r2SCAN+U with the gap of HSE06, with independent particles gives spinel MnFe2O4 (space group Fd-3m) (gap: HSE06, wavelength: 264, period: 106, width: 32, height: 160) a film RI at 264 nm of 1.89 and an extinction coefficient k of the film at 264 nm of 1.22.